Task: estimate the DFT (r2SCAN) result for the (110) surface of Fe7Co (Im-3m) (slab: large).
Answer: adsorption energy of C by r2SCAN 1.39 eV, adsorption energy of O by r2SCAN -1.14 eV and adsorption energy of C less that of O by r2SCAN 2.53 eV

Task: estimate the DFT (r2SCAN) result for Bi₃ZnPd₁₂ (114) (P4/mmm, No. 123).
Answer: adsorption energy of C by r2SCAN 2.336 eV, adsorption energy of CH3 by r2SCAN 0.78 eV and adsorption energy of C less that of CH3 by r2SCAN 1.56 eV

Task: estimate the DFT (r2SCAN) result for SnNi₇P₂ (001) (I4/mmm, No. 139).
Answer: adsorption energy of C by r2SCAN 1.52 eV, adsorption energy of O by r2SCAN 0.01 eV and adsorption energy of C less that of O by r2SCAN 1.50 eV

Q: What does DFT (r2SCAN) give for Bi₃GaPd₁₂ (114) (P4/mmm, No. 123)?
A: The adsorption energy of C by r2SCAN is 2.954 eV, the adsorption energy of CH3 by r2SCAN is 0.76 eV and the adsorption energy of C less that of CH3 by r2SCAN is 2.20 eV.